First-principles data

Au4Zn2AlSn (R-3m), 119Sn Mössbauer spectroscopy | DFT (r2SCAN) | isomer shift against CaSnO3 or SnO2 (Sn) 2.74 mm/s | quadrupole splitting (Sn) -0.92 mm/s | field gradient Vzz (Sn) 11.1 ×10²¹ V/m² | field gradient's asymmetry (Sn) 0.00
C36H36Fe2O2S2Sn (P1), 119Sn Mössbauer spectrum | r2SCAN+rVV10 | isomer shift against CaSnO3 or SnO2 (Sn) 1.16 mm/s | quadrupole splitting (Sn) -1.16 mm/s | field gradient Vzz (Sn) 12.6 ×10²¹ V/m² | field gradient's asymmetry (Sn) 0.83
BaAu2SnSe4 (Ama2), 119Sn Mössbauer spectroscopy | r2SCAN+rVV10 | isomer shift against CaSnO3 or SnO2 (Sn) 1.76 mm/s | quadrupole splitting (Sn) 0.75 mm/s | field gradient Vzz (Sn) -8.27 ×10²¹ V/m² | field gradient's asymmetry (Sn) 0.79
AgIn4SnSe8 (R3m), 119Sn Mössbauer spectroscopy | r2SCAN+rVV10 | isomer shift against CaSnO3 or SnO2 (Sn) 2.44 mm/s | quadrupole splitting (Sn) 0.12 mm/s | field gradient Vzz (Sn) -1.48 ×10²¹ V/m² | field gradient's asymmetry (Sn) 0.00
Ca2RhSnO6 (P21/c), 119Sn Mössbauer spectrum | DFT (r2SCAN) | isomer shift against CaSnO3 or SnO2 (Sn) 0.20 mm/s | quadrupole splitting (Sn) 0.32 mm/s | field gradient Vzz (Sn) -3.54 ×10²¹ V/m² | field gradient's asymmetry (Sn) 0.77
V12Ga3Sn (Pmmm), 119Sn Mössbauer spectroscopy | DFT (r2SCAN) | isomer shift against CaSnO3 or SnO2 (Sn) 1.47 mm/s | quadrupole splitting (Sn) -0.17 mm/s | field gradient Vzz (Sn) 1.93 ×10²¹ V/m² | field gradient's asymmetry (Sn) 0.73
CaPd2SnSb (P4/nmm), 119Sn Mössbauer spectroscopy | DFT (r2SCAN) | isomer shift against CaSnO3 or SnO2 (Sn) 1.80 mm/s | quadrupole splitting (Sn) 0.83 mm/s | field gradient Vzz (Sn) -9.97 ×10²¹ V/m² | field gradient's asymmetry (Sn) 0.00
SnSiSe3 (P21/c), 119Sn Mössbauer spectroscopy | r2SCAN+rVV10 | isomer shift against CaSnO3 or SnO2 (Sn) 3.61 mm/s | quadrupole splitting (Sn) 1.03 mm/s | field gradient Vzz (Sn) -12.4 ×10²¹ V/m² | field gradient's asymmetry (Sn) 0.07
K5SnBi3 (P21/c), 119Sn Mössbauer spectroscopy | r2SCAN+rVV10 | isomer shift against CaSnO3 or SnO2 (Sn) 1.99 mm/s | quadrupole splitting (Sn) 0.44 mm/s | field gradient Vzz (Sn) -5.03 ×10²¹ V/m² | field gradient's asymmetry (Sn) 0.54
Hf12Al3Sn (P4/mmm), 119Sn Mössbauer spectroscopy | DFT (r2SCAN) | isomer shift against CaSnO3 or SnO2 (Sn) 1.40 mm/s | quadrupole splitting (Sn) 0.03 mm/s | field gradient Vzz (Sn) -0.32 ×10²¹ V/m² | field gradient's asymmetry (Sn) 0.00
SrLa2SnN4 (Cmcm), 119Sn Mössbauer spectroscopy | DFT (r2SCAN) | isomer shift against CaSnO3 or SnO2 (Sn) 1.10 mm/s | quadrupole splitting (Sn) 1.06 mm/s | field gradient Vzz (Sn) -12.5 ×10²¹ V/m² | field gradient's asymmetry (Sn) 0.34
Mg2PdSn (P63/mmc), 119Sn Mössbauer spectroscopy | DFT (r2SCAN) | isomer shift against CaSnO3 or SnO2 (Sn) 1.78 mm/s | quadrupole splitting (Sn) -1.93 mm/s | field gradient Vzz (Sn) 23.3 ×10²¹ V/m² | field gradient's asymmetry (Sn) 0.00
Rb2PbSn2S4 (C2/m), 119Sn Mössbauer spectrum | r2SCAN+rVV10 | isomer shift against CaSnO3 or SnO2 (Sn) 2.79 mm/s | quadrupole splitting (Sn) 1.12 mm/s | field gradient Vzz (Sn) -13.5 ×10²¹ V/m² | field gradient's asymmetry (Sn) 0.02
SnIrS (P21/c), 119Sn Mössbauer spectroscopy | DFT (r2SCAN) | isomer shift against CaSnO3 or SnO2 (Sn) 1.99 mm/s | quadrupole splitting (Sn) 2.73 mm/s | field gradient Vzz (Sn) -32.7 ×10²¹ V/m² | field gradient's asymmetry (Sn) 0.20
Au5Sn2Sb2 (C2/m), 119Sn Mössbauer spectroscopy | r2SCAN+rVV10 | isomer shift against CaSnO3 or SnO2 (Sn) 2.45 mm/s | quadrupole splitting (Sn) 1.08 mm/s | field gradient Vzz (Sn) -11.9 ×10²¹ V/m² | field gradient's asymmetry (Sn) 0.79
Tl2USnSe4 (P2/m), 119Sn Mössbauer spectroscopy | r2SCAN+rVV10 | isomer shift against CaSnO3 or SnO2 (Sn) 3.80 mm/s | quadrupole splitting (Sn) -0.13 mm/s | field gradient Vzz (Sn) 1.59 ×10²¹ V/m² | field gradient's asymmetry (Sn) 0.27